Simulation summary

WC-type zirconium monotelluride
functional: PBEsol
electronic density of states near the Fermi level (within about 0.4 eV): 0.259 states/eV per atom

TiVN2 (R-3m), 1 + 1 superlattice
functional: RPA@r2SCAN
E_form: -1.4 eV atom⁻¹

NiPtZn6 (P4/mmm), 1 + 1 superlattice
functional: HSE06
electronic density of states near the Fermi level (within about 0.4 eV): 0.197 states/eV per atom

fluorite-type purple plague
functional: r2SCAN
electronic density of states near the Fermi level (within about 0.4 eV): 0.288 states/eV per atom
GH: 45.48 GPa
Young's modulus (Voigt–Reuss–Hill average): 121.0 GPa
elastic stiffness c11: 161.8 GPa
elastic stiffness c12: 97.84 GPa
elastic stiffness c44: 57.55 GPa

monoclinic ordered GeSe0.5Te0.5 (#6)
functional: LAK
remark: doubtful: it includes the strain energy of another functional's geometry
E_form: 0.0 eV atom⁻¹

WBC (P2/c), 2 + 2 superlattice
functional: r2SCAN+SOC
V/N: 9 A^3/atom

tetragonal Cu2AlGaS4 (#82), m/n superlattice, m = 1, n = 1
functional: PBEsol
optical transition energy (median): 5.398 eV

tetragonal Yb2PdPtSb2 (#115), m/n superlattice, m = 1, n = 1
functional: PBEsol
elastic Debye temperature θD: 218.4 K

NbWB4 (R3m), 1 + 1 superlattice
functional: PBEsol
electronic density of states near the Fermi level (within about 0.4 eV): 0.239 states/eV per atom

BaScN3 (Pm-3m)
functional: r2SCAN+SOC
E_form: 0.0 eV atom⁻¹

Te2Se, sheet, two layers, turned 180°, Te over Te
functional: HSE12s
calculated lowest direct band-gap energy E_dir: 0.945 eV

chalcopyrite MgSiAs2 (I-42d)
functional: PBEsol+D3(BJ)
CBM effective mass: 0.34 m0

La2Pd4Sb2AsP (P21/m), 2 + 2 superlattice
functional: r2SCAN
mean interatomic distance between phosphorus and its 4 nearest neighbouring atoms: 2.446 Å
mean interatomic distance between arsenic and its 4 nearest neighbouring atoms: 2.532 Å

cubic Zr6CdIn (#200), m/n superlattice, m = 1, n = 1
functional: HSE12
remark: doubtful: the average over energy may be far from the value at the Fermi level itself, and can even change the other way
electronic density of states near the Fermi level (within about 0.4 eV): 0.524 states/eV per atom

tetragonal KRbCu2C4 (#123), m/n superlattice, m = 2, n = 2
functional: LDA
mh* (harmonic average over directions): 1.082 m0

tetragonal Rb2MnBr2Cl2 (#139), m/n superlattice, m = 1, n = 1
functional: PBEsol
remark: not the ground state
highest Gamma-point phonon wavenumber of the calculated cell: 214.4 cm-1
Hill-averaged Poisson ratio: 0.311
polycrystalline longitudinal sound velocity: 3.045 km/s
transverse elastic wave velocity in the polycrystal: 1.593 km/s
elastic Debye temperature θD: 170.6 K

tetragonal NbMo2Al (#123)
functional: r2SCAN+SOC
E_form: -0.1 eV atom⁻¹

orthorhombic SnPbSb2O4ICl (#38), m/n superlattice, m = 1, n = 1
functional: LDA
remark: doubtful: it includes the strain energy of another functional's geometry
E_form: -1.3 eV atom⁻¹

tetragonal LuScSe4 (#99), m/n superlattice, m = 3, n = 3
functional: r2SCAN
E_form: -1.5 eV atom⁻¹

orthorhombic Nb2NiRu (#51), m/n superlattice, m = 4, n = 4
functional: r2SCAN
E_form: -0.2 eV atom⁻¹

ZrSeHI, isolated sheet, parallel-stacked bilayer, Se on top of H
functional: HSE06+D3
calculated lowest direct band-gap energy E_dir: 0.972 eV
binding energy per unit area between the two layers: 0.237 J m-2

tetragonal MgSiSb2 (#122)
functional: LDA
CBM effective mass: 0.08 m0

tetragonal Bi2VSbO8 (#82), m/n superlattice, m = 1, n = 1
functional: WC
CBM effective mass: 1.87 m0

tetragonal MnNiSeS (#115), m/n superlattice, m = 4, n = 4
functional: rev-vdW-DF2
E_form: -0.5 eV atom⁻¹

rhombohedral Ba2PtAu (#160)
functional: rVV10
electronic density of states near the Fermi level (within about 0.4 eV): 0.714 states/eV per atom

trigonal Mo3MnInSnC2 (#156), m/n superlattice, m = 2, n = 2
functional: PBEsol
V/N: 14 A^3/atom

orthorhombic ScTaIr2Sb2 (#31)
functional: HSE06
calculated bandgap: 1.3 eV

trigonal AgPtB (#164), m/n superlattice, m = 4, n = 4
functional: PET-OMat-S (machine-learned potential)
E_form: 0.3 eV atom⁻¹

hexagonal HfTi6In (#187)
functional: PBEsol
E_form: 0.0 eV atom⁻¹

HfCu (P4/nmm)
functional: LDA (VWN)
calculated bandgap: 0.0 eV

orthorhombic TaNb2Mo3 (#65)
functional: PET-OMat-S (machine-learned potential)
GH: 56.73 GPa
Young's modulus (Voigt–Reuss–Hill average): 156.4 GPa
highest Gamma-point phonon wavenumber of the calculated cell: 246.6 cm-1
Hill-averaged Poisson ratio: 0.379
polycrystalline longitudinal sound velocity: 5.209 km/s
transverse elastic wave velocity in the polycrystal: 2.301 km/s

BiSbNb2O8 (Cm), 2 + 2 superlattice
functional: M06
optical transition energy (median): 7.915 eV